Computed values

crystal; space group; case; method; work function φ [eV]
Ti₆InGa₂ intermetallic; C2/m; (101̄) face; DFT-r2SCAN; 4.14
potassium barium gallium carbide KBaGaC₆; P3̄m1; (0001) face; r²SCAN+rVV10; 2.94